r2SCAN+rVV10 predicts that the reaction Si-H* + SiH3(NSi2H6) → Si-NSi2H6* + SiH4 (ligand's swap with surface hydrogen) on Si(100)-2×1 fully terminated by H–Si–Si–H dimers (A_cell = 1.18 nm²) has a reaction-induced change in the cell's outward surface dipole, with any gaseous byproduct removed, relative to the surface before the step of 0.05 e Å.